At the PBEsol ΔSCF on r2SCAN+rVV10 geometries level, a Cl atom (bonded to 3 Ir of the surface) of the adsorbed product of the step MoO2Cl2 → MoO2Cl* + Cl* on bare Ir(111) surface (adsorbate coverage of 0.98 per nm²) (remark: not checked against measurements; the product may have lower forms) shows a core-level Cl 2p3/2 binding-energy shift (relative to Cl bonded to Mo in gaseous MoO2Cl2, after adding the adsorbate-free surface's work function) of -2.07 eV.